Simulation summary

* an O vacancy near the interface of amorphous SiO2 on amorphous InGaZnO4 (model 2), 4.4 Å into the amorphous SiO2 from interface 1, at a site bonded to 2 Si: r²SCAN (remark: one site in one model; a nearby site is lower; a lower state of another sort isn't counted; not converged with the cell's size; the same calculation in HSE06 missed its lab check) Et − Ev (+2/0), a-InGaZnO₄ 1.08 eV
* an O vacancy with added N near the interface of amorphous Al2O3 on amorphous InGaZnO4, 0.7 Å into the amorphous InGaZnO4 from interface 2: TASK (remark: one site in one model; the glass itself may hold the carrier; includes a wider rearrangement of the stack; an unsure charge correction; the same calculation in HSE06 missed its lab check) Et − Ev (+3/+1), a-InGaZnO₄ 0.20 eV